Computed values

a-InGaZnO (In:Ga:Zn = 1:2:1), O atom (neighbours Ga at 1.83 Å (which has 4 O), Ga at 1.85 Å (3 O); 2.67 Å from the defect) at interstitial H (charge -1; as H on metal; nearest metals Ga at 1.5 Å, Ga at 2.7 Å, In at 2.8 Å, Ga at 3.0 Å and Ga at 3.0 Å); HSE06 on r2SCAN geometries (remark: such values missed their lab check; a learned potential made the glass; usually not the lowest form at this charge; includes a lasting rearrangement of the glass; the sign means little, as η is near 1); NQCC C_Q for ¹⁷O: 4.87 MHz; asymmetry parameter of the nuclear quadrupole interaction: 0.96